KNa3S2 (P-4m2)
functional: r²SCAN
ρ: 1.849 g/cm³
mean distance to the closest neighbouring atom: 2.904 Å
unit-cell parameter a: 4.787 Å
lattice constant c: 6.749 Å
S-site bond length averaged over the 8 nearest neighbours: 2.930 Å

CsMgN₃O₆ (No. 146)
functional: r²SCAN
ρ: 3.283 g/cm³
mean distance to the closest neighbouring atom: 1.495 Å
unit-cell parameter a: 7.572 Å
lattice constant c: 9.023 Å
Mg-site bond length averaged over the 9 nearest neighbours: 2.473 Å

Pb3Si5 (Pmm2)
functional: r²SCAN
ρ: 5.913 g/cm³
mean distance to the closest neighbouring atom: 2.487 Å
unit-cell parameter a: 4.006 Å
b-axis lattice constant: 8.548 Å
lattice constant c: 6.249 Å
mean bond length at the Si site for 4-fold coordination: 2.500 Å

ordered GaTe₀.₅Se₀.₂₅S₀.₂₅ (No. 160)
functional: HSE06+D3
ρ: 4.954 g/cm³
mean distance to the closest neighbouring atom: 2.488 Å
unit-cell parameter a: 3.884 Å
lattice constant c: 49.66 Å
Ga-site bond length averaged over the 4 nearest neighbours: 2.514 Å

K₂InI₅ (No. 5)
functional: HSE
ρ: 3.332 g/cm³
mean distance to the closest neighbouring atom: 3.027 Å
unit-cell parameter a: 15.30 Å
b-axis lattice constant: 7.291 Å
lattice constant c: 8.990 Å
lattice parameter β (conventional cell): 124.7 °

BaSr3Ca4Sb4 (Amm2)
functional: r²SCAN
ρ: 4.088 g/cm³
mean distance to the closest neighbouring atom: 3.368 Å
unit-cell parameter a: 6.966 Å
b-axis lattice constant: 6.967 Å
lattice constant c: 17.53 Å
mean bond length at the Sr site for 13-fold coordination: 3.917 Å

IrPt (No. 166)
functional: r²SCAN
ρ: 21.74 g/cm³
mean distance to the closest neighbouring atom: 2.745 Å
unit-cell parameter a: 2.766 Å
lattice constant c: 13.39 Å
Pt-site bond length averaged over the 12 nearest neighbours: 2.755 Å

CaZn₂O₃ (No. 186)
functional: r²SCAN
ρ: 4.467 g/cm³
mean distance to the closest neighbouring atom: 1.999 Å
unit-cell parameter a: 3.401 Å
lattice constant c: 16.24 Å
Ca-site bond length averaged over the 4 nearest neighbours: 2.173 Å